First-principles data

Formula  Symmetry  System  experiment  Method  Remark  Result
PtNi2  -  thin (010)-oriented layer, t ≈ 11 Å, outermost Ni atoms replaced with Fe  -  HISS  -  net magnetization 1.14 Bohr magnetons per atom
Ti2PdSi2  P4/mbm  (100) surface, 9.3 Å film  -  r2SCAN  -  workfunction 3.74 eV
Ni4Ag3In3  P-3m1  Ga substituting for In (11-fold site), 1 in 9  -  SCAN+rVV10  doubtful: it includes the strain energy of another functional's geometry  substitution energy E_sub 0.00 eV
Ge2O3  -  Se dopant on an O site in a sheet, 1 out of 18  -  PBEsol  doubtful  conduction band minimum below the vacuum level 2.68 eV
CrTaC2(110) surface  P4/mmm  8.6-Å-thick slab  -  PBEsol  -  workfunction 4.07 eV
VB2F8  C2/m  -  -  r2SCAN  -  maximum local spin moment 2.725 μB
Mg2Cu3Zn  P6_3/mmc  Au dopant on a Zn site, 1 out of 6  -  HSE06  -  substitution energy E_sub -0.18 eV
Mo3Ir  Pm-3n  Ti dopant on a Mo site, 1 out of 24  -  optB88-vdW  doubtful: it includes the strain energy of another functional's geometry  substitution energy E_sub -1.21 eV
AuAsTe  P-1  (010) surface, 10.7 Å film  -  HSE06  -  computed band gap E_g 0.00 eV
MnNiV2O7  C2  -  -  HSE12  not the ground state  maximum local spin moment 4.541 μB
Zr2GaC(11-20) surface  R-3m  8.2-Å-thick slab  -  r2SCAN  -  workfunction 3.10 eV
GdCu2Si2  I4/mmm  -  -  PBEsol+SOC  -  net magnetization 1.39 Bohr magnetons per atom
hexagonal perovskite Ba5Nb4O15  -  Sc dopant on a Nb site (3-fold site), 1 out of 4  undoped Ba5Nb4O15 (P-3m1): band gap 3.8 eV  HSE06  -  computed largest gap near E_F 1.520 eV; computed ε(lowest unoccupied) − ε(highest occupied) 0.910 eV; M_tot per cell 2 μB; maximum local spin moment 0.644 μB
YSc2Te4  C2/m  (001) surface, 6.4 Å film  -  HSE06  -  density of states N(E) averaged over approximately E_F ± 0.2 eV 0.397 states/eV per atom
Cs2IrFCl5  I4mm  neutral Cl monovacancy (site 2 of 2), supercell size: 36 atoms  -  r2SCAN  doubtful: the cells may differ in a second way, such as a distortion that only some of them made, so their differences needn't come from the stated change  density of states N(E) averaged over approximately E_F ± 0.4 eV 0.343 states/eV per atom; spin polarization ratio near the Fermi energy -63.08 %
TiS2  I4/m  neutral S vacancy (site 1 of 2), 36-atom cell  -  PBEsol  doubtful: the moment doesn't fit the electron count, so bands are partly filled on this k-mesh  M_tot per cell 0.994 μB; maximum local spin moment 0.254 μB